Simulation summary

PtPdGeSi (space group P2_1/m) by PET-MAD-S 1.6 (machine-learned potential) -> minimum optical phonon frequency ω_min at the Γ point (imaginary modes negative) 62.21 cm⁻¹
Bi2Sb4Se6Te3 (space group C2/m) by DFT-LDA -> minimum optical phonon frequency ω_min at the Γ point (imaginary modes negative) 42.93 cm⁻¹
Mn2FeNi (space group P4/mmm) by DFT-LDA -> minimum optical phonon frequency ω_min at the Γ point (imaginary modes negative) 215.2 cm⁻¹
InGaS3 (space group R32) by DFT (PBEsol) -> minimum optical phonon frequency ω_min at the Γ point (imaginary modes negative) 64.76 cm⁻¹
TiTaGeSi3 (space group C2) by PET-OMAD-S (machine-learned potential) -> minimum optical phonon frequency ω_min at the Γ point (imaginary modes negative) 138.9 cm⁻¹
AgCu6 (space group C2/m) by EAM (force field) -> minimum optical phonon frequency ω_min at the Γ point (imaginary modes negative) 101.4 cm⁻¹
HfTa2C3 (space group P-3m1) by DFT (PBE) -> minimum optical phonon frequency ω_min at the Γ point (imaginary modes negative) 102.4 cm⁻¹
Fe4Ni (space group I4/m) by EAM (force field) -> minimum optical phonon frequency ω_min at the Γ point (imaginary modes negative) 210.0 cm⁻¹
Ta2NbCN2 (space group Amm2) by PET-MAD-S 1.6 (machine-learned potential) -> minimum optical phonon frequency ω_min at the Γ point (imaginary modes negative) 173.9 cm⁻¹
Pd2GeSi (space group Pmn2_1) by PET-OMat-S (machine-learned potential) -> minimum optical phonon frequency ω_min at the Γ point (imaginary modes negative) 82.65 cm⁻¹
TiMnGa2 (space group Pmmm) by MACE-MPA-0 (machine-learned potential) -> minimum optical phonon frequency ω_min at the Γ point (imaginary modes negative) 74.82 cm⁻¹
HfMoN2 (space group P-6m2) by PET-OMat-S (machine-learned potential) -> minimum optical phonon frequency ω_min at the Γ point (imaginary modes negative) 123.4 cm⁻¹
MgAl7 (space group R-3m) by PET-MAD-S 1.6 (machine-learned potential) -> minimum optical phonon frequency ω_min at the Γ point (imaginary modes negative) 63.42 cm⁻¹
V2RuFe (space group P4/mmm) by SevenNet-l3i5 (machine-learned potential) -> minimum optical phonon frequency ω_min at the Γ point (imaginary modes negative) 62.47 cm⁻¹
ScIn3C3 (space group P-6m2) by DFT (PBEsol) -> minimum optical phonon frequency ω_min at the Γ point (imaginary modes negative) 54.56 cm⁻¹
In3Ga2PAs4 (space group R3m) by DFT (PBE) -> minimum optical phonon frequency ω_min at the Γ point (imaginary modes negative) 33.01 cm⁻¹
Co5Ge2Si3 (space group P4/mmm) by MACE-MPA-0 (machine-learned potential) -> minimum optical phonon frequency ω_min at the Γ point (imaginary modes negative) 25.03 cm⁻¹
Nb3V (space group Pmma) by PET-OMat-S (machine-learned potential) -> minimum optical phonon frequency ω_min at the Γ point (imaginary modes negative) 65.26 cm⁻¹
Hf2WTiC4 (space group C2/m) by DFT (PBE) -> minimum optical phonon frequency ω_min at the Γ point (imaginary modes negative) 113.7 cm⁻¹
Th2Al (space group I4/mcm) by DFT (PBEsol) -> minimum optical phonon frequency ω_min at the Γ point (imaginary modes negative) 71.48 cm⁻¹
PdNiGe2 (space group Pmn21) by PET-OMat-S (machine-learned potential) -> minimum optical phonon frequency ω_min at the Γ point (imaginary modes negative) 82.85 cm⁻¹
Sr2AgAuBi2 (space group P-6m2) by PET-OMAD-S (machine-learned potential) -> minimum optical phonon frequency ω_min at the Γ point (imaginary modes negative) -25.31 cm⁻¹
Cu2WS2Se2 (space group Cmm2) by PET-MAD-S 1.6+D3(BJ) (machine-learned potential) -> minimum optical phonon frequency ω_min at the Γ point (imaginary modes negative) 81.74 cm⁻¹
Cs2Au2Br3Cl3 (space group Fmm2) by PET-OMAD-S (machine-learned potential) -> minimum optical phonon frequency ω_min at the Γ point (imaginary modes negative) 17.84 cm⁻¹
TiMoAl4 (space group P2/m) by EAM (force field) (remark: doubtful: it relaxed to a cell whose proportions differ from the given one's by over 8%) -> minimum optical phonon frequency ω_min at the Γ point (imaginary modes negative) 51.62 cm⁻¹
BiSbSe3 (space group R3m) by PBE+D3(BJ) -> minimum optical phonon frequency ω_min at the Γ point (imaginary modes negative) 48.77 cm⁻¹
CdHgSSe (space group P3m1) by DFT (PBE) -> minimum optical phonon frequency ω_min at the Γ point (imaginary modes negative) 26.68 cm⁻¹
Pb2SnSe2Te (space group I4/mmm) by DFT-LDA -> minimum optical phonon frequency ω_min at the Γ point (imaginary modes negative) 24.36 cm⁻¹
NiCdSb4 (space group P21/c) by PET-OMat-S (machine-learned potential) -> minimum optical phonon frequency ω_min at the Γ point (imaginary modes negative) 16.99 cm⁻¹
Hf2ZrCN2 (space group Imm2) by PET-OMAD-S (machine-learned potential) -> minimum optical phonon frequency ω_min at the Γ point (imaginary modes negative) 135.1 cm⁻¹
InGaS2 (space group R3m) by PET-OMAD-S+D3(BJ) (machine-learned potential) -> minimum optical phonon frequency ω_min at the Γ point (imaginary modes negative) 44.89 cm⁻¹
PdNi5 (space group C2/m) by EAM (force field) -> minimum optical phonon frequency ω_min at the Γ point (imaginary modes negative) 91.03 cm⁻¹